Calculated properties

According to PET-OMAD-S (machine-learned potential), NiRh3Si8 (Pm-3m) has a volume per atom of 14.4 A^3/atom. According to DFT (r2SCAN), Ag2Cu (I4/mcm) has a D_calc of 9.791 g/cc, a mean NN distance of 2.576 Å, an a of 6.240 Å, a unit-cell parameter c of 4.865 Å and an average Ag-site bond length (15 nearest neighbors) of 3.003 Å. According to BEEF-vdW, ScTiZr6Cu4 (I4mm) (-1.2% biaxial strain in the (001) plane) has a density of states N(E) averaged over approximately EF ± 0.4 eV of 0.757 states/eV per atom. According to r2SCAN+D3(BJ), trigonal Hf2NbSe2Te4 (P3m1) (+1% uniaxial strain along [11-20]) has an a of 3.796 Å, a unit-cell parameter c of 19.82 Å, a D_calc of 7.464 g/cc, a mean NN distance of 2.779 Å, a smallest first-neighbour distance of selenium of 2.675 Å and a maximum first-shell bond length around selenium of 2.685 Å. At the PET-OMat-S (machine-learned potential) level, rhombohedral GaIn6P2As5 (R3m) (remark: without LO-TO splitting) shows a highest-frequency Γ mode without LO–TO splitting of 324 cm⁻¹. At the PBEsol+U level, hexagonal LiCuGa2O4 (P-6m2) shows an average electron effective mass of 0.34 m0. At the DFT (PBEsol) level, monoclinic Ag2HgSiSSe3 (Cm) shows a ΘD (elastic) of 176.9 K. At the rVV10 level, VZr2S3Se3 (P3m1) shows an elastic constant C13 of 14.40 GPa, an elastic constant C33 of 43.90 GPa, an elastic constant C44 of 11.85 GPa, a largest single-site spin moment (m_max) of 1.251 μ_B and a ν_VRH of 0.255.